{"compound": "NbP(001) deposited on Ag3PSe4(010)", "method": "r2SCAN+rVV10", "remark": "this method failed a lab check: work of separation", "interfacial work of separation [J/m^2]": 1.42}